Calculated properties

the gas-phase ion-pair formation e⁻ + Hf(SH)3 → Hf(SH)2⁺ + SH⁻ + e⁻
functional: ωB97M-V//ωB97X-D3(BJ)
remark: not checked against measurements
thermochemical onset at 0 K: 8.76 eV

the gas-phase dissociative electron attachment e⁻ + GaH2(OiPr) → GaH(OiPr) + H⁻
functional: CCSD(T)//ωB97X-D3(BJ)
remark: not checked against measurements
thermochemical onset at 0 K: 2.70 eV

gas-phase dissociative electron attachment e⁻ + Nb(NtBu)F2 → NbF2⁻ + NtBu
functional: B2GP-PLYP-D3(BJ)//ωB97X-D3(BJ)
remark: not checked against measurements
thermochemical onset at 0 K: 4.48 eV

gas-phase dissociative ionization e⁻ + SnCl2(NHMe2) → SnCl2 + HNMe2⁺ + 2 e⁻
functional: r²SCAN-D4//ωB97X-D3(BJ)
remark: not checked against measurements
thermochemical onset at 0 K: 9.12 eV

gas-phase dissociative electron attachment e⁻ + LaCl2(NEtMe) → LaCl(NEtMe) + Cl⁻
functional: r²SCAN-D4//ωB97X-D3(BJ)
remark: not checked against measurements
thermochemical onset at 0 K: 1.79 eV

gas-phase dissociative ionization e⁻ + RuMe2 → RuMe⁺ + CH3 + 2 e⁻
functional: ωB97M-V//ωB97X-D3(BJ)
remark: not checked against measurements; a ground state's spin is unsure
thermochemical onset at 0 K: 9.81 eV

gas-phase ion-pair formation e⁻ + GaMePh → GaPh⁺ + CH3⁻ + e⁻
functional: PBE0-D3(BJ)//ωB97X-D3(BJ)
remark: not checked against measurements
thermochemical onset at 0 K: 9.02 eV

gas-phase ion-pair formation e⁻ + CH2C≡CH → CHCCH⁺ + H⁻ + e⁻, parent molecule: propargyl radical
functional: CCSD(T)//ωB97X-D3(BJ)
remark: not checked against measurements
thermochemical onset at 0 K: 12.37 eV